Computed values

r2SCAN+rVV10 gives monoclinic (P21/c) Hf0.5Zr0.5O2 with Gd on 12.5% of the cation sites and Ta on 12.5% of the cation sites (stress-free, one quasi-random Hf12Zr12Gd4Ta4O64 cell) (remark: not checked against measurements) a relative energy with respect to the ferroelectric Pca2_1 phase of -16.4 meV per formula unit.
HSE06 on r2SCAN+rVV10 geometries gives antipolar orthorhombic (Pbca) HfO2 with Bi on 6.25% of the cation sites and compensating vacancies on 1.56% of the O sites (stress-free, one quasi-random Hf30Bi2O63 cell) (remark: not checked against measurements) a relative energy with respect to the ferroelectric Pca2_1 phase of -5.7 meV per formula unit.
HSE06 on r2SCAN+rVV10 geometries predicts that antipolar HfO2 (orthorhombic, Pbca, No. 61) with site occupancies of 12.5% Ta (cation) and 6.25% N (anion) (cell and ions relaxed to zero stress, single Hf28Ta4O60N4 SQS cell) (remark: not checked against measurements) has a relative energy with respect to the ferroelectric Pca2_1 phase of -6.3 meV per formula unit.
r2SCAN+rVV10 predicts that tetragonal (P42/nmc) Hf0.5Zr0.5O2 with Te on 12.5% of the cation sites (stress-free, one quasi-random Hf14Zr14Te4O64 cell) (remark: this method missed its lab check; the tetragonal cell is distorted, and is tetragonal only on average) has a relative energy with respect to the ferroelectric Pca2_1 phase of 61.4 meV per formula unit.
DFT (LDA) gives tetragonal (P42/nmc) HfO2 with La on 6.25% of the cation sites and compensating vacancies on 1.56% of the O sites (stress-free, one quasi-random Hf30La2O63 cell) (remark: the same calculation in r2SCAN+rVV10 missed its lab check; the tetragonal cell is distorted, and is tetragonal only on average) a relative energy with respect to the ferroelectric Pca2_1 phase of 21.4 meV per formula unit.
HSE06 on r2SCAN+rVV10 geometries gives (Gd, Ta) co-doped monoclinic HfO2 (P21/c) with 6.25% Gd and 6.25% Ta on the cation sites (cell and ions relaxed to zero stress, single Hf28Gd2Ta2O64 SQS cell) (remark: not checked against measurements) a relative energy with respect to the ferroelectric Pca2_1 phase of -58.7 meV per formula unit.
DFT (LDA) predicts that monoclinic (P21/c) ZrO2 with Ce on 12.5% of the cation sites (stress-free, one quasi-random Zr28Ce4O64 cell) (remark: not checked against measurements) has a relative energy with respect to the ferroelectric Pca2_1 phase of -11.8 meV per formula unit.
DFT (r2SCAN) predicts that antipolar Pbca-HfO2 with 25% Zr on the cation sublattice and sequential dopant filling of adjacent (010) cation planes (indexed in the polar cell) (variable-cell relaxation to zero stress, Hf24Zr8O64 supercell) (remark: not checked against measurements) has a relative energy with respect to the ferroelectric Pca2_1 phase of -14.5 meV per formula unit.
DFT (LDA) gives tetragonal (P42/nmc) HfO2 with Y on 6.25% of the cation sites, compensating vacancies on 1.56% of the O sites and uncompensated vacancies on 3.12% of the O sites (stress-free, one quasi-random Hf30Y2O61 cell) (remark: the same calculation in r2SCAN+rVV10 missed its lab check; an electronic state is unsure) a relative energy with respect to the ferroelectric Pca2_1 phase of 10.6 meV per formula unit.
HSE06 on r2SCAN+rVV10 geometries predicts that tetragonal Hf0.5Zr0.5O2 in P42/nmc with Y at 6.25% of the cation sites, compensating O vacancies at 1.56% and non-compensating O vacancies at 1.56% of the O sites (cell and ions relaxed to zero stress, single Hf15Zr15Y2O62 SQS cell) (remark: the same calculation in r2SCAN+rVV10 missed its lab check) has a relative energy with respect to the ferroelectric Pca2_1 phase of 15.6 meV per formula unit.
DFT-PBEsol gives tetragonal (P42/nmc) HfO2 with Ce on 12.5% of the cation sites, with the dopants clustered on neighbouring sites (stress-free, Hf28Ce4O64 cell) (remark: the same calculation in r2SCAN+rVV10 missed its lab check; the tetragonal cell is distorted, and is tetragonal only on average) a relative energy with respect to the ferroelectric Pca2_1 phase of 44.2 meV per formula unit.
DFT (LDA) predicts that 6.25 cat.% Y-doped tetragonal (P42/nmc) ZrO2 with charge-compensating vacancies on 1.56% of the oxygen sites and the dopants filling consecutive cation planes perpendicular to the c axis of the polar phase (variable-cell relaxation to zero stress, Zr30Y2O63 supercell) (remark: the same calculation in r2SCAN+rVV10 missed its lab check) has a relative energy with respect to the ferroelectric Pca2_1 phase of -21.0 meV per formula unit.
DFT-PBEsol gives orthorhombic antipolar HfO2 (space group No. 61, Pbca) containing tellurium on 3.12% of its cation sites (cell and ions relaxed to zero stress, single Hf31TeO64 SQS cell) (remark: not checked against measurements) a relative energy with respect to the ferroelectric Pca2_1 phase of -13.4 meV per formula unit.
r2SCAN+rVV10 gives tetragonal (P42/nmc) ZrO2 with Sn on 25% of the cation sites (stress-free, one quasi-random Zr24Sn8O64 cell) (remark: this method missed its lab check; the tetragonal cell is distorted, and is tetragonal only on average) a relative energy with respect to the ferroelectric Pca2_1 phase of 10.8 meV per formula unit.
HSE06 on r2SCAN+rVV10 geometries predicts that Be-doped orthorhombic Pbcn HfO2 with 6.25% of cation sites doped and charge-compensating O vacancies on 3.12% of O sites (cell and ions relaxed to zero stress, single Hf30Be2O62 SQS cell) (remark: not checked against measurements) has a relative energy with respect to the ferroelectric Pca2_1 phase of 8.1 meV per formula unit.
r2SCAN+rVV10 gives Pbcn-phase HfO2 with Gd and Nb substituting 3.12% and 3.12% of the cations, respectively (cell and ions relaxed to zero stress, single Hf30GdNbO64 SQS cell) (remark: not checked against measurements) a relative energy with respect to the ferroelectric Pca2_1 phase of 63.5 meV per formula unit.
DFT (LDA) predicts that (Y, Ta) co-doped monoclinic ZrO2 (P21/c) with 6.25% Y and 6.25% Ta on the cation sites (cell and ions relaxed to zero stress, single Zr28Y2Ta2O64 SQS cell) (remark: not checked against measurements) has a relative energy with respect to the ferroelectric Pca2_1 phase of -33.8 meV per formula unit.
DFT (LDA) gives lutetium and tantalum co-doped Hf0.5Zr0.5O2, antipolar orthorhombic phase (Pbca), at 12.5% and 12.5% of cation sites, respectively (cell and ions relaxed to zero stress, single Hf12Zr12Lu4Ta4O64 SQS cell) (remark: not checked against measurements) a relative energy with respect to the ferroelectric Pca2_1 phase of -16.3 meV per formula unit.
r2SCAN+rVV10 gives non-polar orthorhombic (Pbcn) HfO2 with Ti on 12.5% of the cation sites (stress-free, one quasi-random Hf28Ti4O64 cell) (remark: not checked against measurements) a relative energy with respect to the ferroelectric Pca2_1 phase of 23.9 meV per formula unit.
DFT (r2SCAN) predicts that non-polar orthorhombic (Pbcn) HfO2 with Si on 6.25% of the cation sites, with the dopants filling adjacent cation planes in turn, normal to the polar phase's b axis (stress-free, Hf30Si2O64 cell) (remark: not checked against measurements) has a relative energy with respect to the ferroelectric Pca2_1 phase of 27.5 meV per formula unit.
HSE06 on r2SCAN+rVV10 geometries predicts that indium and niobium co-doped tetragonal-phase ZrO2 (P42/nmc), at 3.12% and 3.12% of cation sites, respectively (cell and ions relaxed to zero stress, single Zr30InNbO64 SQS cell) (remark: the same calculation in r2SCAN+rVV10 missed its lab check) has a relative energy with respect to the ferroelectric Pca2_1 phase of 29.3 meV per formula unit.
DFT (r2SCAN) gives yttrium and tantalum co-doped tetragonal-phase Hf0.5Zr0.5O2 (P42/nmc), at 6.25% and 6.25% of cation sites, respectively (cell and ions relaxed to zero stress, single Hf14Zr14Y2Ta2O64 SQS cell) (remark: the same calculation in r2SCAN+rVV10 missed its lab check) a relative energy with respect to the ferroelectric Pca2_1 phase of 38.6 meV per formula unit.
DFT (r2SCAN) predicts that antipolar orthorhombic Pbca HfO2 with an yttrium cation fraction of 6.25% and a compensating oxygen-vacancy concentration of 1.56% of O sites (cell and ions relaxed to zero stress, single Hf30Y2O63 SQS cell) (remark: not checked against measurements) has a relative energy with respect to the ferroelectric Pca2_1 phase of -11.8 meV per formula unit.
DFT (r2SCAN) gives monoclinic (P21/c) HfO2 with Al on 6.25% of the cation sites, Sc on 6.25% of the cation sites and compensating vacancies on 3.12% of the O sites (stress-free, one quasi-random Hf28Al2Sc2O62 cell) (remark: not checked against measurements) a relative energy with respect to the ferroelectric Pca2_1 phase of -56.5 meV per formula unit.
r2SCAN+rVV10 predicts that Gd,F-codoped t-Hf0.5Zr0.5O2 (P42/nmc) with 6.25% Gd on the cation sublattice and 3.12% F on the anion sublattice (cell and ions relaxed to zero stress, single Hf15Zr15Gd2O62F2 SQS cell) (remark: this method missed its lab check) has a relative energy with respect to the ferroelectric Pca2_1 phase of 45.1 meV per formula unit.
DFT-PBEsol predicts that antipolar orthorhombic Pbca HfO2 with a dysprosium cation fraction of 12.5% and a compensating oxygen-vacancy concentration of 3.12% of O sites (cell and ions relaxed to zero stress, single Hf28Dy4O62 SQS cell) (remark: not checked against measurements) has a relative energy with respect to the ferroelectric Pca2_1 phase of -2.6 meV per formula unit.
r2SCAN+rVV10 predicts that Fe-doped orthorhombic Pbcn HfO2 with 18.8% of cation sites doped and charge-compensating O vacancies on 4.69% of O sites (cell and ions relaxed to zero stress, single Hf26Fe6O61 SQS cell) (remark: not checked against measurements) has a relative energy with respect to the ferroelectric Pca2_1 phase of 45.8 meV per formula unit.
DFT (r2SCAN) gives tetragonal (P42/nmc) Hf0.5Zr0.5O2 co-doped with Al on 6.25% and Ge on 3.12% of the cation sites, with compensating vacancies on 1.56% of the O sites (cell and ions relaxed to zero stress, single Zr15Hf14Al2GeO63 SQS cell) (remark: the same calculation in r2SCAN+rVV10 missed its lab check; the tetragonal cell is distorted, and is tetragonal only on average) a relative energy with respect to the ferroelectric Pca2_1 phase of -19.6 meV per formula unit.
DFT (r2SCAN) predicts that monoclinic Hf0.5Zr0.5O2, space group P21/c, doped with barium (3.12% of cation sites) and containing 1.56% compensating oxygen vacancies (cell and ions relaxed to zero stress, single Zr16Hf15BaO63 SQS cell) (remark: not checked against measurements) has a relative energy with respect to the ferroelectric Pca2_1 phase of -38.6 meV per formula unit.
DFT-PBEsol gives the antipolar Pbca phase of ZrO2 with 6.25% of the cations replaced by Al, another 6.25% by Sc and 3.12% of the O atoms removed for charge compensation (cell and ions relaxed to zero stress, single Zr28Al2Sc2O62 SQS cell) (remark: not checked against measurements; a more distorted form of the stress-free polar phase is lower) a relative energy with respect to the ferroelectric Pca2_1 phase of -6.8 meV per formula unit.
DFT-PBEsol gives tetragonal (P42/nmc) Hf0.5Zr0.5O2 co-doped with Al on 12.5% and Ce on 6.25% of the cation sites, with compensating vacancies on 3.12% of the O sites (cell and ions relaxed to zero stress, single Hf13Zr13Al4Ce2O62 SQS cell) (remark: the same calculation in r2SCAN+rVV10 missed its lab check; the tetragonal cell is distorted, and is tetragonal only on average) a relative energy with respect to the ferroelectric Pca2_1 phase of -49.0 meV per formula unit.
DFT (r2SCAN) predicts that HfO2 in the monoclinic P21/c structure, Sc content 6.25% of cation sites, oxygen-vacancy content 1.56% compensating and 3.12% uncompensated, per oxygen site (cell and ions relaxed to zero stress, single Hf30Sc2O61 SQS cell) (remark: not checked against measurements) has a relative energy with respect to the ferroelectric Pca2_1 phase of -49.3 meV per formula unit.